First-principles data

Calculations on a near-interface O vacancy with 2 N substituting for 2 adjacent O in model 2 of a-SiO2 on a-InGaZnO4 (a-InGaZnO4 side of interface 2, d = 0.5 Å) with TASK (remark: one site in one model; the glass itself may hold the carrier; involves a charge at which two N have bonded as N2 or its anion; the defect moves or rebonds away from this site; includes a wider rearrangement of the stack; an unsure charge correction; the same calculation in HSE06 missed its lab check) yield a +5/0 trap level above the valence band edge of amorphous InGaZnO4 of 0.76 eV.